DFT-PBEsol gives RuCo₂Ni₂Si₁₀ (R3m) (biaxially strained by +1.2% in the (0001) plane) a unit-cell parameter a of 3.826 Å, a c-axis lattice parameter of 47.07 Å, a volumetric mass density of 5.152 g cm⁻³, a mean NN distance of 2.308 Å, a minimum first-shell distance around Co of 2.239 Å and a maximum first-shell Co–neighbour separation r_max of 2.342 Å. DFT-r2SCAN predicts that Hg₄Se₃Te (Pmm2) has a B0 of 47 GPa. DFT-r2SCAN gives an atomically thin sheet of ScSbTe₃ (remark: doubtful) an E_vac − E_VBM of 4.7 eV. PW91 predicts that NbPF (Cmmm) has a V/N of 17 Å³ per atom.